{"formula": "monoclinic IrNiCu₂", "sg": "No. 12", "case": "-2% (100) biaxial strain", "xc": "r²SCAN+rVV10", "DOS within ~0.2 eV of EF [states/eV per atom]": 0.805, "average Fermi velocity [10⁵ m/s]": 3.354}
{"formula": "LiBa2PtO6", "sg": "P4/mmm", "case": "P4/mmm order with 33% unlike pairs", "xc": "r²SCAN", "average volume per atom [Å³/atom]": 13.4}